PBE+D3(BJ) run on Al2B2N3P in P3m1 finished: heat of formation = -0.36 eV per atom
DFT-LDA run on Sr2ZrRuO6 in P4/mbm, #127 finished: heat of formation = -2.96 eV per atom
DFT-LDA run on tin disulfide in Fd-3m, #227 finished: heat of formation = -0.49 eV per atom; vs observed: SnS2 (berndtite, P-3m1): formation enthalpy = -40 kcal/mol
DFT (PBEsol) run on Mo2Zr2C3N in R-3m finished: heat of formation = -0.53 eV per atom
PET-OMat-S (machine-learned potential) run on Mo8N5 in P-4m2 finished: heat of formation = -0.30 eV per atom
DFT (PBE) run on In2PSb in P-4m2 finished: heat of formation = -0.13 eV per atom
AM05 run on InGaS2 in P-6m2, #187 (remark: doubtful: it includes the strain energy of another functional's geometry) finished: heat of formation = -0.57 eV per atom
PET-OMat-S (machine-learned potential) run on MgCd2ZnS4 in P3m1, #156 finished: heat of formation = -0.86 eV per atom
DFT (PBE) run on GeSiO4 in P321, #150 finished: heat of formation = -2.10 eV per atom
DFT-LDA run on Ba2TiVS6 in P-3m1, #164 (remark: doubtful: it includes the strain energy of another functional's geometry) finished: heat of formation = -1.71 eV per atom
optB88-vdW run on Mn2SeTe, 2D sheet (remark: not the ground state; doubtful) finished: heat of formation = 0.05 eV per atom
SevenNet-0 (machine-learned potential) run on BaHfO2F2 in R3m, #160 finished: heat of formation = -3.42 eV per atom
DFT-LDA run on Mg3Ga2O5Cl2 in I4/mmm, #139 finished: heat of formation = -2.17 eV per atom
DFT-LDA run on Bi2RuAlO6 in P4/mmm (remark: doubtful: it includes the strain energy of another functional's geometry) finished: heat of formation = -1.69 eV per atom
TPSS run on Fe5Pt2Ni4Ag in Pmm2, #25 (remark: doubtful: it includes the strain energy of another functional's geometry) finished: heat of formation = -0.02 eV per atom
PET-OMat-S (machine-learned potential) run on WAlN2 in Pmm2, #25 finished: heat of formation = -0.38 eV per atom
WC run on indium monoselenide in Pnnm, #58 (remark: doubtful: it includes the strain energy of another functional's geometry) finished: heat of formation = -0.45 eV per atom; vs observed: InSe (phase not stated): formation enthalpy = -28.2 kcal/mol (298 K, combustion calorimetry)
r2SCAN meta-GGA run on CaFeH3 in Pm-3m finished: heat of formation = -0.36 eV per atom
PBE+D2 run on YInN2 in P4/mmm finished: heat of formation = -0.80 eV per atom
PET-MAD-S 1.6 (machine-learned potential) run on TaTi3Zn2Si2 in Cmcm, #63 finished: heat of formation = -0.41 eV per atom
DFT (PBE) run on HoFe6Co6C6 in R-3m, #166 finished: heat of formation = 0.02 eV per atom
DFT (PBEsol) run on L12 NiAu3 in Pm-3m, #221 finished: heat of formation = 0.07 eV per atom
PET-OMAD-S (machine-learned potential) run on Sn2SbIn in Fm-3m, #225 finished: heat of formation = 0.03 eV per atom
SCAN run on Ta5TiN3 in Cm, #8 (remark: doubtful: it includes the strain energy of another functional's geometry) finished: heat of formation = -1.09 eV per atom